{"formula": "bare Cu(100)", "case": "one impact of a neutral 25 eV Ar atom, incident along the normal, aimed at a point 0.1 Å from the highest Cu atom, on a line that passes 0.10 Å from Cu at the top and 1.69 Å from Cu 1.8 Å below the top, slab at 0 K, at the moment of the greatest force on the projectile", "xc": "RPBE on r2SCAN geometries", "remark": "not checked against measurements; one trajectory, not a mean", "potential energy (relative to the slab at rest and the projectile far away) [eV]": 16.94}
{"formula": "amorphous GaZnO_x (Ga/Zn = 5/1)", "case": "Ga atom (bonded to 5 O; to 4 O without the defect; 2.39 Å from the defect) at interstitial H (charge +1; as a hydroxyl; nearest metals Ga at 2.4 Å, Ga at 2.4 Å, Ga at 2.8 Å, Zn at 2.9 Å and Ga at 3.0 Å)", "xc": "HSE06 on r2SCAN geometries", "remark": "such values missed their lab check; a learned potential made the glass; the sign means little, as η is near 1", "quadrupole coupling C_Q of ⁷¹Ga [MHz]": -11.3}
{"formula": "amorphous In-Ga-Zn oxide (In:Ga:Zn = 1:1:2)", "case": "In atom (bonded to 5 O and 1 H; to 6 O without the defect; 1.87 Å from the defect) at interstitial H (charge -1; as H on metal; nearest metals Zn at 1.6 Å, In at 1.9 Å, Ga at 2.5 Å, Ga at 3.0 Å and Ga at 3.4 Å)", "xc": "r²SCAN", "remark": "not checked against measurements; a learned potential made the glass; usually not the lowest form at this charge; includes a lasting rearrangement of the glass; without the cell's charged background, about 0.2 eV higher per unit of positive charge; with the core hole its sign may differ", "initial-state In 1s binding-energy shift (relative to its element's mean in the defect-free film) [eV]": 0.08, "initial-state In 1s binding-energy shift (relative to the same atom without the defect) [eV]": 0.36}
{"formula": "HfZrO4", "sg": "#65", "case": "Mn-for-Zr substitution", "xc": "HSE", "distance from the Mn atom to its nearest neighbour, O (charge +3) [Å]": 1.82, "displacement of the Mn atom from the lattice site (charge +3) [Å]": 0.09, "distance from the Mn atom to its nearest neighbour, O (charge +2) [Å]": 1.90, "displacement of the Mn atom from the lattice site (charge +2) [Å]": 0.01, "distance from the Mn atom to its nearest neighbour, O (charge +1) [Å]": 1.85, "displacement of the Mn atom from the lattice site (charge +1) [Å]": 0.14}